Calculated properties

With hybrid DFT (HSE06), we obtain for HgZn2S3 (mercury zinc sulfide) in Fdd2, orthorhombic a net moment of 0.00 μB/atom.
Calculations on Ba2BiScO6 (barium bismuth scandium oxide) in Fm-3m, cubic with DFT (PBEsol) yield a net moment of 0.00 μB/atom.
Calculations on Ba5(BO3)3Br in P63/m with DFT (r2SCAN) yield a net moment of 0.00 μB/atom.
Calculations on CsBaSr2Ge4 in Cmm2 with DFT (r2SCAN) (remark: the magnetic order is undecided) yield a net moment of 0.03 μB/atom.
Calculations on Ag4In4(TeO4)(SO4)7 in Cm with hybrid DFT (HSE06) yield a net moment of 0.00 μB/atom.
With DFT (r2SCAN), we obtain for BaZr2Ir4Al2 intermetallic in P4/nmm, tetragonal a net moment of 0.00 μB/atom.
With r2SCAN+U, we obtain for CaMnGaO4 (calcium manganese gallium oxide) in Pmc21, orthorhombic a net moment of 0.00 μB/atom.
With DFT (r2SCAN), we obtain for CO2Ta2Ti in Pm, monoclinic a net moment of 0.00 μB/atom.